## CoRhZr2 in R-3m
GGA-PBEsol results
E_form: -0.51 eV/atom

## C8H21NO4Te in P-1
SevenNet-l3i5+D3(BJ) (machine-learned potential) results
E_form: -0.35 eV/atom

## CdMg3PbSeTe4 in Cm
r²SCAN results
E_form: -0.85 eV/atom

## Si4CSn3 in R3m
LDA results
remark: doubtful: it includes the strain energy of another functional's geometry
E_form: 0.58 eV/atom

## AlCu5Zn2 in I4/mmm
HSE results
E_form: -0.15 eV/atom

## IrSi2V5 in P-4m2
r²SCAN results
E_form: -0.65 eV/atom

## AgAuSn4 in C2/m
LDA results
remark: doubtful: it includes the strain energy of another functional's geometry
E_form: -0.02 eV/atom

## MgIn2Se4 in I-4
LAK results
E_form: -0.95 eV/atom

## Cl5Cs2MoO in I4mm
HSE results
E_form: -1.72 eV/atom

## Ba2INi in P2_1/m
PET-OMat-S (machine-learned potential) results
E_form: -0.71 eV/atom

## TaIrGe in P-43m
PET-MAD-S 1.6 (machine-learned potential) results
E_form: -0.37 eV/atom

## Cu2Ge in Fm-3m
r²SCAN results
E_form: 0.15 eV/atom